{"compound": "ordered CuSe0.5S0.5", "space_group": "I-42d", "method": "r2SCAN meta-GGA", "formation energy [eV atom⁻¹]": -0.24}
{"compound": "B1 Ba12 Pd23", "space_group": "P3m1", "method": "r2SCAN meta-GGA", "formation energy [eV atom⁻¹]": -0.61}
{"compound": "K2 Mg1 O4 Si1", "space_group": "Pca21", "method": "r2SCAN meta-GGA", "formation energy [eV atom⁻¹]": -2.67}
{"compound": "Bi4 Mg1 O8", "space_group": "P-1", "method": "r2SCAN meta-GGA", "formation energy [eV atom⁻¹]": -1.38}
{"compound": "Ba1 Cu2 O4", "space_group": "I41/a", "method": "r2SCAN meta-GGA", "formation energy [eV atom⁻¹]": -1.40}
{"compound": "Ce3 Gd1 Mn1 Rb7 S12", "space_group": "C2", "method": "r2SCAN+rVV10", "formation energy [eV atom⁻¹]": -1.78}
{"compound": "Cd3 S1 Se1 Te1", "space_group": "P3m1", "method": "r2SCAN+rVV10", "formation energy [eV atom⁻¹]": -0.65}
{"compound": "Rh1 Ru1 Sc1 Te2 Zr1", "space_group": "R3m", "method": "DFT (PBEsol)", "formation energy [eV atom⁻¹]": -0.91}
{"compound": "B7 Ir4 K1 N7 Na1 Pb1 Pt2 Te12", "space_group": "P3", "method": "r2SCAN+rVV10", "formation energy [eV atom⁻¹]": -0.77}
{"compound": "Sb1 Tc2 V1", "space_group": "Fm-3m", "method": "r2SCAN+rVV10", "formation energy [eV atom⁻¹]": -0.21}
{"compound": "Al8 Mg3 S10 Sc2 Te8", "space_group": "P-3m1", "method": "HSE06+D3", "formation energy [eV atom⁻¹]": -1.13}
{"compound": "As7 C1 F1 In8 S31", "space_group": "P1", "method": "r2SCAN+rVV10", "formation energy [eV atom⁻¹]": -0.33}
{"compound": "CoHPO3·H2O", "space_group": "Pmn21", "method": "r2SCAN+U+rVV10", "formation energy [eV atom⁻¹]": -1.45}
{"compound": "C8 Sc3 V7", "space_group": "I4/m", "method": "r2SCAN meta-GGA", "formation energy [eV atom⁻¹]": -0.65}
{"compound": "CaLaGe3", "space_group": "Fmmm", "method": "r2SCAN meta-GGA", "formation energy [eV atom⁻¹]": -0.75}
{"compound": "K2 S5 Ti2", "space_group": "C2/c", "method": "r2SCANh", "formation energy [eV atom⁻¹]": -1.58}
{"compound": "Y2Ru2In", "space_group": "P4/mbm", "method": "r2SCAN meta-GGA", "formation energy [eV atom⁻¹]": -0.40}
{"compound": "Sb18IF53", "space_group": "P1", "method": "optB86b-vdW", "formation energy [eV atom⁻¹]": -2.35}
{"compound": "F2 N6 Y6 Zr1", "space_group": "R-3m", "method": "r2SCAN meta-GGA", "formation energy [eV atom⁻¹]": -2.35}
{"compound": "In9 Mg1", "space_group": "P4/mmm", "method": "r2SCAN+rVV10", "formation energy [eV atom⁻¹]": -0.03}
{"compound": "Ce2 Si3", "space_group": "Imm2", "method": "r2SCAN meta-GGA", "formation energy [eV atom⁻¹]": -0.66}
{"compound": "ordered GeTe0.2Se0.8", "space_group": "C2/m", "method": "r2SCAN meta-GGA", "formation energy [eV atom⁻¹]": -0.10}
{"compound": "N4 Sc1 Zr2", "space_group": "I-42d", "method": "r2SCAN meta-GGA", "formation energy [eV atom⁻¹]": -1.56}
{"compound": "S4 Sn2 Th1", "space_group": "P2/c", "method": "HSE06+D3", "formation energy [eV atom⁻¹]": -1.20}